Simulation summary

According to rev-vdW-DF2, the reaction Ni(CH2CHCH2)(Cp)* → Ni(CH2CHCH2)* + (Cp)* on Al/Ni-terminated NiAl(110) precovered with 12.8 Al per nm² (A = 0.94 nm²) (remark: DFT didn't follow the whole path) has a length of the breaking Ni-C bond in the transition state of 2.06 angstrom, a TS imaginary mode frequency with a frozen slab (absolute value) of 70 cm-1, a Q_ads^TS (Bader, net) of -0.64 e and a ΔE_ZPE‡ for the forward reaction of -0.07 eV.